Computed values

| formula | space group | system | method | remark | result | expt. |
|---|---|---|---|---|---|---|
| La7Nb | Fm-3m | (111) surface | r²SCAN | on the La3Nb side of (111), C next to La, H to La and Nb | E$_{FS}$(CH$_{4}$ dissociation, adjacent fragments, r²SCAN) -0.86 eV | - |
| ordered In$_{0.25}$Ga$_{1.75}$O$_{3}$ | P$\bar{1}$ | - | HSE | - | volumetric mass density 6.02 g/cm³; decomposition energy (negative if stable) 7 meV atom⁻¹ | - |
| Nd$_{2}$Zn$_{2}$I | P6$_{3}$/mmc | - | r2SCAN+rVV10 | - | formation energy per atom -0.74 eV atom⁻¹ | - |
| YGaSe2 | R-3m | - | r2SCAN+rVV10 | - | B$_{0}$ 43 GPa | - |
| C49 TiSi$_{2}$ | Cmcm | - | r²SCAN | - | volumetric mass density 4.07 g/cm³; E$_{coh}$ per atom 5.21 eV atom⁻¹; D(E$_{F}$) 0.238 per eV per atom | density = 3.85 g/cm³ (C49, X-ray) |
| (100)-oriented NaReO$_{3}$ surface | P2$_{1}$/m | - | r²SCAN | - | E$_{vac}$ − E$_{F}$ 1.60 eV | - |
| (100)-oriented pyrite-type CuS$_{2}$ surface | - | - | r²SCAN | - | E$_{vac}$ − E$_{F}$ 5.31 eV | - |
| MgNiSi | P4/nmm | - | r²SCAN | - | formation energy per atom -0.39 eV atom⁻¹ | - |
| BaCa4S5 | I4/mmm | neutral S vacancy | r²SCAN | - | vacancy-induced change in total magnetic moment 0.00 μB | - |
| Y2MoN4 | Pnma | - | derived from HSE06, and from the study of doping limits (r2SCAN, against HSE06's band edges) | - | Fermi energy range ΔE$_{F}$ between the two doping limits 2.54 eV | - |
| Li$_{8}$Ag$_{31}$AuF$_{40}$ | P1 | - | r²SCAN | - | volumetric mass density 7.05 g/cm³; decomposition energy (negative if stable) 24 meV atom⁻¹; E$_{coh}$ per atom 3.28 eV atom⁻¹ | - |
| HoPt | Cmcm | - | r²SCAN | - | formation energy per atom -1.42 eV atom⁻¹ | HoPt (Pnma): formation enthalpy = -243.5 kJ/mol (298 K, high temperature calorimetry) |
| Ti$_{3}$Ru$_{5}$B$_{2}$ | P4/mbm | - | r²SCAN | - | V/N 12.7 Å³ per atom | - |
| Ge2TeI2 | R-3m | - | HSE06+D3 | - | calculated energy band gap 1.52 eV | - |
| ZnBeTe2 | I-42d | - | r²SCAN | - | magnetic moment 0.00 μB/atom | - |
| Sr$_{2}$AgTcO$_{6}$ | P2$_{1}$/c | - | r²SCAN | - | formation energy per atom -2.03 eV atom⁻¹ | - |